orthorhombic InLa2Ru6Si3 in Pmm2 / MACE-MPA-0 (machine-learned potential) (remark: doubtful: it relaxed to a cell whose proportions differ from the given one's by over 8%) / lowest q = 0 optical phonon frequency ν_opt (minus sign if imaginary) 35.30 cm-1
tetragonal CeCoFeGe2 in I-4m2, +1% (001) biaxial strain / PET-OMat-S (machine-learned potential) / energy relative to the unstrained structure 2.180 meV per atom / average in-plane stress (σ_xx + σ_yy)/2 (tensile > 0) 2.081 GPa
monoclinic Bi2Na3 in C2/c / SevenNet-l3i5 (machine-learned potential) / cell volume per atom 31.7 Å^3/atom
orthorhombic Ca2CoFO3 in Cmme / DFT-r2SCAN / computed E_g sampled on the k-grid (possibly larger than the full-zone gap, set to 0 when less than 0.1 eV) 0.41 eV
hexagonal GeSiW2 in P-6m2 / DFT-r2SCAN / Debye temperature from elastic constants 406.5 K
rhombohedral Bi2GeTe4 in R3m / rVV10 / a-axis lattice constant 4.423 angstrom / unit-cell parameter c 42.30 angstrom / volumetric mass density 6.958 g/cm3 / average nearest-neighbor distance 3.076 angstrom / minimum distance from Ge to its nearest neighbors 2.908 angstrom / maximum first-shell Ge–neighbour separation r_max 2.908 angstrom; vs measured: Bi2GeTe4 (trigonal, R-3m): density 7.512 g/cm³ (X-ray density)
tetragonal BaGe2O6Pb in P4/mmm / DFT-PBEsol / computed bandgap 0.00 eV
cubic K2NbO6Ta in Fm-3m / DFT (LDA) (remark: doubtful: it includes the strain energy of another functional's geometry) / relative energy vs. the P4mm polymorph 0.12 meV per atom